Calculated properties

[optB88-vdW//rev-vdW-DF2] the reaction HCHO* → CH2* + O* on Ru(0001) precovered with 1.3 dmbd per nm², 1.59 nm² cell, dmbd: 2,3-dimethylbutadiene (remark: the same calculation in rev-vdW-DF2 missed its lab check on clean surfaces' barriers; the clean surface's cell may differ in width): transition-state destabilization relative to the clean surface, both energies referenced to the gas (positive = less stable) = -0.05 eV